Crystal & Space group & System & Method & Remark & Highest zone-center phonon frequency [cm-1] \\
\hline
SiBr$_4$ & I$\bar{4}$2m, no. 121 & at 1 GPa & LDA & without LO-TO splitting & 472 \\